r2SCAN+rVV10 gives InTeCl (space group P2<sub>1</sub>/c) an electron effective mass of 1.37 m0.